Computed values

When the boron–hydrogen complex (B_{Ga}–Hᵢ) in cubic gallium arsenide (charge 0, spin 1/2, about C3v symmetry, nucleus: Ga with 4 As at 2.44 to 2.46 Å, 5.95 Å from the atom with the most spin, mean of 3 alike) is calculated with DD-PBE0 on HSE06 geometries (remark: the isotropic part lacks core polarization), the ⁶⁹Ga isotropic hyperfine coupling is 46.0 MHz and the Ga-69 dipolar hyperfine constant A_dip (A∥ = A_iso + 2A_dip) is 3.79 MHz.

We ran r2SCAN on HSE06 geometries on the boron–zinc complex (B_{Ga}–Zn_{Ga}) in hexagonal gallium nitride (charge 0, spin 1/2, about C1 symmetry, nucleus: Ga with 4 N at 1.94 to 1.96 Å, 3.5 Å from the atom with the most spin) (remark: the isotropic part lacks core polarization; in a test radical the isotropic part was over 25% off the all-electron value) and found that its ⁶⁹Ga isotropic hyperfine coupling is -13.6 MHz and its Ga-69 dipolar hyperfine constant A_dip (A∥ = A_iso + 2A_dip) is 0.53 MHz.